First-principles data

At the DFT (r2SCAN) level, L12 Mn3Ge shows an unscreened Drude ħω_p of 2.09 eV, a lowest-energy plasmon of 17.47 eV, an opaque-surface solar absorptance α_sol of 42 %, a visible transmittance T_vis at a film thickness of 10 nm of 20 % and a ⟨ε2^inter⟩ (800–2500 nm) of 46.

At the DFT (r2SCAN) level, BaCuAl2 (space group Cmcm) shows an unscreened Drude ħω_p of 4.13 eV, a minimum Drude plasma frequency over polarization directions of 3.29 eV, a lowest-energy plasmon of 10.68 eV, an opaque-surface solar absorptance α_sol of 46 %, a visible transmittance T_vis at a film thickness of 10 nm of 30 % and a width of the hyperbolic region of 0.00 eV.